Formula  Space group  Case  Functional  Remark  Result
encounter complex in the gas-phase protolytic reaction of Mo(NH$_{2}$)$_{3}$Cl$_{2}$ with NH$_{3}$ yielding Mo(NH$_{2}$)$_{4}$Cl and HCl  -  doublet state  r²SCAN-D4//ωB97X-D3(BJ)  not checked against measurements  H(298 K) − ΣH(free reactants, 298 K) -50.1 kJ mol⁻¹
organosilicate glass (SiCOH) with CH2 as a quarter of its bridges (modelled as Si32C16O48H32)  -  reaction Si-O + H2S → Si-SH + H-O of one molecule with one Si-O bond, at one 1.62 Å bond picked as typical, with the attacked Si bonded to 4 O, and the leaving O to 2 Si at an angle of 136° to the bond, in the product  r²SCAN+rVV10  the glass is a bond-switching model  distance of the departing oxygen atom from the attacked silicon atom 2.13 angstrom; d(Si–S) between the attacked atom and the S from the molecule 2.16 angstrom; d(S_molecule–H_transferred) 3.46 angstrom; O(leaving)–H(transferred) distance 0.98 angstrom
interstitial H in amorphous In-Ga-Zn-O with an In:Ga:Zn atomic ratio of 1:1:4  -  156-atom supercell, sample 1  HSE06 + transition-state theory with r²SCAN prefactors  a learned potential made the glass; the activation energy is too high, to judge by measurements  log D$_{0}$ (base 10, D$_{0}$ in cm²/s) from the Arrhenius relation D = D$_{0}$ exp(-E$_{a}$/kT), q = +1, 100 to 400 °C -1.5
rupture of the Si–N bond of Si(NHSiH$_{3}$)F$_{2}$-NHSiH$_{3}$ (a molecular model of silicon nitride) by the OH⁻ anion together with the N(CH$_{3}$)$_{4}$⁺ cation in water  -  extra explicit H2O: 3, etchant: 1 mol/L, preassociated, mechanism: associative  ωB97M-V/C-PCM//B3LYP-D4  this method missed its lab check; in ωB97M-V/SMD it lies below a neighboring minimum, so is no barrier from that side; the vibrations don't confirm a saddle  relative Gibbs energy of TS1 (Si-O bond forming and H transfer, 25 °C, separated reactants taken as zero) 17.4 kJ mol⁻¹
Sn adatom on freestanding monolayer 1T-PtSe$_{2}$  -  -  r²SCAN+rVV10  -  q at E$_{F}$ = E$_{VBM}$ + E$_{g}$/2 0.00 e
a single Ru adatom on Ir(111) with a quarter monolayer of Cl  -  -  r²SCAN+rVV10  this method missed its lab check on metal adatoms; a lower site may have been missed; the adatom is metastable, as it's lower once it enters or rearranges the surface; the slab's magnetism may be an artefact; the added element's arrangement is assumed  ΔE$_{ads}$ from the free atom (negative = exothermic) -5.801 eV
MoCp(CO)2(NO) adsorbed on Mo(110) precovered with 9.1 CO per nm²  -  surface cell area 1.75 nm²  RPBE//rev-vdW-DF2  the same calculation in rev-vdW-DF2 missed its lab check on clean surfaces; an adsorbed state may be short-lived; it may split as it lands  E$_{ads}$ − E$_{ads}$(clean surface), positive if weaker 2.10 eV
amorphous In-Ga-O with In:Ga = 3:1  -  O atom (bonded to 3 In; to 4 In without the defect; 2.40 Å from the defect) at an O vacancy holding one H (charge -1; as H on metal; the missing O was bonded to 4 In; nearest metals In at 1.7 Å, In at 2.3 Å, In at 2.4 Å, In at 2.7 Å and In at 3.2 Å)  DFT-r2SCAN  such values missed their lab check; a learned potential made the glass; it may ionize in a larger cell; metals trap two of the electrons, and in HSE06 such forms are almost never as stable as charge +1  oxygen-17 quadrupolar coupling C_Q 3.56 MHz; η (EFG) 0.48
surface-hydroxylated m-HfO$_{2}$($\bar{1}$11) (2.3 OH_t and 2.3 OH_br per nm²)  -  Ga atom (in GaHO; bonded to O, and to 3 O of the surface) of the adsorbed product of the step O-H* + O-Ga(OH)2* → (O)2Ga(OH)* + H2O (earlier: GaMe3 binds at O-H and loses Me as CH4, then H2O replaces the grafted group's Me with OH, releasing CH4 (twice)), surface coverage 0.76 nm⁻²  r²SCAN on r²SCAN+rVV10 geometries  the product may have lower forms  Bader effective charge of gallium in the ground state 1.81 e; q$_{Bader}$(Ga) with the core hole (hole charge included) 2.18 e; ΔN$_{Bader}$ of the adsorbate (core-hole state minus ground state, overestimates charge transfer) 0.53
gas-phase dissociative electron attachment e⁻ + MnCp(CO)(N2) → MnCp(CO)⁻ + N2  -  -  PBE0-D3(BJ)//ωB97X-D3(BJ)  not checked against measurements; a ground state's spin is unsure  thermodynamic threshold energy at 0 K -0.37 eV
Si(100)-(2×1), with one Cl on each dimer atom  -  etch step (*Si)2SnCl2 + Cl(g) → (*Si)SnCl3 + *Si• (Cl• breaking the Sn-Si back bond, from the Sn side; once the site has reacted with 1 Cl2; Sn in place of the reacting Si atom), 1.18 nm² cell  r²SCAN+rVV10  includes the strain of a crowded layer  length of the newly formed Sn-Cl bond in the product 2.33 angstrom
isolated Pt atom adsorbed at the B-type ledge of Ru(0001) (triangular microfacet geometry)  -  -  transition-state theory on RPBE with PBEsol's prefactor  the same calculation in r2SCAN+rVV10 missed its lab check on barriers  single-path rate of terrace migration by hopping at 25 °C 2.3e+07 s⁻¹; single-path rate of terrace migration by hopping at 100 °C 2.2e+08 s⁻¹; single-path rate of terrace migration by hopping at 250 °C 3e+09 s⁻¹; single-path rate of terrace migration by hopping at 400 °C 1.3e+10 s⁻¹
Langmuir–Hinshelwood step Si$_{3}$H$_{8}$* + Cl* → SiH$_{3}$SiH$_{2}$SiH$_{2}$* + HCl* on Cl-precovered (9.1 Cl per nm²), Si-terminated NbSi$_{2}$(10$\bar{1}$2)  -  surface cell area 1.53 nm²  rev-vdW-DF2  this method missed its lab check on clean surfaces' barriers; the layer has a lower arrangement that the search missed; the barrier may be too high, as the path starts above the reactants' lowest state; the surface itself rearranges; the search may have missed a lower arrangement of the layer; may include a further rebuilding of the surface; it binds differently on the clean surface  transition-state energy relative to that on the clean surface, both referenced to the gas phase 1.83 eV
first intermediate in the aqueous cleavage of the Si-O bond of Si(OH)3-OAl(OH)2(H2O) (a cluster model of a silicate of Al) by HF2⁻  -  3 further explicit waters, etchant at 1 mol/L, associative path; at this point: adduct  ωB97M-V/SMD//B3LYP-D4  -  Wiberg bond index of the newly formed Si–F bond 0.34
α-cristobalite SiO2(101) with 4.9 single silanols per nm²  -  reaction O-AlH2(NEtMe2)* + H2O → O-AlH(OH)(NEtMe2)* + H2 (co-reactant's ligand exchange; following O-H* + AlH3(NEtMe2) → O-AlH2(NEtMe2)* + H2; the grafted Al is bonded to one O of the surface), 1.63 nm² cell  HSE06-D3(BJ)//r²SCAN+rVV10  -  computed E$_{gap}$ (thin slab, incl. surface states, before reaction) 6.37 eV; highest occupied orbital energy E$_{HOMO}$ of the unreacted slab (vacuum level at zero) -7.17 eV; vacuum-referenced LUMO level of the slab prior to the reaction -0.80 eV; computed transition-state bandgap of the thin slab with surface states included 6.40 eV; computed electronic gap of the thin slab model with its surface states following the reaction and release of any volatile product 6.69 eV; energy of the slab's highest occupied state with respect to vacuum after reaction and desorption of any gaseous byproduct -7.39 eV
H loss from adsorbed Ni(CH$_{2}$CHCH$_{2}$)$_{2}$ to give Ni(CH$_{2}$CHCH$_{2}$)(CH$_{2}$CHCH)* and H* on the Al/Ni termination of NiAl(110) after preadsorption of 2.1 CH$_{2}$CHCH$_{2}$/nm²  -  surface cell area 0.94 nm²  harmonic transition-state theory on r²SCAN+rVV10//rev-vdW-DF2  the same calculation in rev-vdW-DF2 missed its lab check on clean surfaces' barriers; any barrier to entering the layer is left out; may be too fast, as any rise to the separated fragments isn't counted  log10(s$_{r}$) at 300 °C, with s$_{r}$ the reactive sticking coefficient without blocking by the layer -2.2
amorphous In-Zn-O with In:Zn = 5:1  -  O atom (bonded to 3 In at 2.11 to 2.15 Å), defect-free quenched configuration #3  LAK on r²SCAN geometries  such values missed their lab check; a learned potential made the glass  oxygen-17 quadrupolar coupling C_Q 4.56 MHz
GaP  F$\bar{4}$3m  phosphorus recoil atom, primary knock-on atom with 4 bonds to Ga, given 15.7 eV of kinetic energy along [1 0.08 0.09], 55° from head-on with a bonded neighbor, aimed 1.4 Å wide of the Ga atom 4.3 Å ahead, one 144-atom simulation at 0 K  r²SCAN molecular dynamics  -  PE at 435.12 fs, referenced to the perfect lattice 10.89 eV; PE at 654.26 fs, referenced to the perfect lattice 10.24 eV
wurtzite AlN  P63mc  Co on Al's site, charge -2, spin 1, about C1 symmetry, nucleus: N with 4 Al at 1.88 to 1.90 Å, 3.14 Å from the atom with the most spin  DFT-HSE06  -  smallest-magnitude principal value of the ¹⁴N hyperfine tensor 1.62 MHz; ¹⁴N principal hyperfine coupling constant (middle by magnitude) 1.63 MHz; largest-magnitude principal component of the nitrogen-14 hyperfine interaction 2.79 MHz; core-polarization contribution to the ¹⁴N isotropic hyperfine coupling constant -0.19 MHz
surface-hydroxylated m-ZrO$_{2}$(001) having 7.5 bridging hydroxyls (OH) per nm² and then taking up 1.9 HF/nm²  -  1.07 nm² surface cell  r²SCAN+rVV10  -  mean net atomic charge (Bader) of added H with 1 O neighbors 0.61 e; mean H-O bond distance for added H coordinated to 1 O 0.964 angstrom
3C-SiC  F$\bar{4}$3m  substitutional I impurity at the C site (IC), q = +1, defect density 1×10²⁰ cm⁻³, without phonon-carrier scattering  PBEsol (partly with r²SCAN force constants) + T-matrix and Boltzmann transport  the same calculation in r2SCAN missed its lab check on dopants that give free carriers; may not be converged in the phonon mesh; from a small supercell, whose images affect the defect strongly  κ$_{L}$ (300 K, defect mass perturbation only) 176 W/m-K
clean a-Al$_{2}$O$_{3}$ slab  -  C atom (bonded to 3 H and N; one of 2 alike) of intact adsorbed SiMe3(NMe2), surface coverage 0.90 nm⁻²  PBEsol ΔSCF on r²SCAN+rVV10 geometries  its lab check passed, but had no case like this; one small patch, and a learned potential made the glass; at best metastable, as a reacted form is lower  C 1s BE (vs. E$_{vac}$ of the adsorbate-free surface, one-point calibration to experiment) 291.68 eV
MgO  Fm$\bar{3}$m  vacancy–Al defect pair (VMg–AlMg), charge 0, spin 1/2, about Cs symmetry, nucleus: O with 5 Mg at 2.14 to 2.22 Å, with the most spin  r²SCAN on HSE06 geometries  HSE06, which gave the structure, may spread the hole too far; its structure isn't quite that of the measured centre; in a test radical the isotropic part was over 25% off the all-electron value  isotropic ¹⁷O HFCC -77.0 MHz; anisotropic part b of the ¹⁷O hyperfine interaction (A∥ = a$_{iso}$ + 2b) -91.1 MHz
interstitial H in amorphous In-Ga-Sn-O with an In:Ga:Sn atomic ratio of 4:1:1  -  155-atom supercell, sample 2  DFT-r2SCAN  a learned potential made the glass; not checked against measurements  average site energy over all O sites, referenced to the lowest-energy configuration found, q = +1 0.89 eV; energy scatter (1σ) over all O sites, charge +1 0.40 eV